Within PBEsol, TiPdGe (space group P-62m) (-2% biaxial strain in the (0001) plane) is found to have an average DOS within approximately ±0.2 eV of the Fermi level of 0.545 states/eV per atom, a strain energy Es of 8.292 meV atom⁻¹ and a ⟨σ∥⟩ (tension positive) of -4.573 GPa. Within PBEsol, ordered In₀.₅Al₀.₅O (space group R-3m) is found to have an average DOS within approximately ±0.2 eV of the Fermi level of 0.110 states/eV per atom. Within PBEsol, VH (space group Fm-3m) (on the lattice of NiH) is found to have an average DOS within approximately ±0.2 eV of the Fermi level of 0.672 states/eV per atom and a mean Fermi velocity ⟨vF⟩ of 3.737 10⁵ m/s. TaVSe₅ (space group I4mm) was studied in optB86b-vdW, where its average DOS within approximately ±0.2 eV of the Fermi level equals 0.667 states/eV per atom, its degree of spin polarisation around EF equals 4.99 % and its maximum atom-resolved spin moment equals 0.186 μB. Mo₂CoNiSi₂ (space group R-3m) (+0.75% uniaxial strain along [11-20]) was studied in optB88-vdW, where its average DOS within approximately ±0.2 eV of the Fermi level equals 0.642 states/eV per atom. Within MS2, ordered SnS₀.₅Se₁.₅ (space group P3m1) (on the lattice of W2SSe3) is found to have an average DOS within approximately ±0.2 eV of the Fermi level of 0.497 states/eV per atom. 1T-NbS2 (space group P-3m1) was studied in PBEsol, where its average DOS within approximately ±0.2 eV of the Fermi level equals 0.541 states/eV per atom and its mean Fermi velocity ⟨vF⟩ equals 4.871 10⁵ m/s. Li₂InPb (space group Fm-3m) (+3% biaxial strain in the (001) plane, other dimensions held) was studied in r2SCAN (remark: doubtful: the k-mesh, or the interpolation on it, may be too coarse), where its average DOS within approximately ±0.2 eV of the Fermi level equals 0.337 states/eV per atom and its mean Fermi velocity ⟨vF⟩ equals 11.48 10⁵ m/s.